| compound | case | theory | Ga–O(ligand carboxyl) bond distance (mean) [Å] | d_avg(Ga–OH₂) [Å] | number of solute–H···OH₂ hydrogen bonds to the outer waters | number of H-bonds accepted from outer-shell waters |
|---|---|---|---|---|---|---|
| aqueous [Ga(C2H3O2)3(H2O)3] complex | octahedral, singlet, ligand bound by 3 carboxyl O; ligand, in any protonation state: acetate | B3LYP-D4/C-PCM with 12 explicit outer waters | 1.996 | 2.002 | 3 | 5 |